Ge1 Mg13 O12 in No. 166
functional: r2SCAN meta-GGA
bulk modulus B0: 151 GPa

Ge1 Pt1 S1 in No. 29, temperature: 300
functional: r2SCAN meta-GGA
c-axis lattice thermal conductivity at room temperature from the Boltzmann transport equation with r2SCAN: 25.94 W/(m·K)
lattice thermal conductivity enhancement on isotopic purification at room temperature (r2SCAN): 3.9 %